PET-MAD-S 1.6 (machine-learned potential) gives Ba₄ZnBi₅ intermetallic (space group C2/m, #12) (remark: doubtful: the cell and its end members may not have kept one structure) an energy of mixing from Ba2Zn3 and Ba2Bi3 in the Immm structure of -47.70 meV/atom.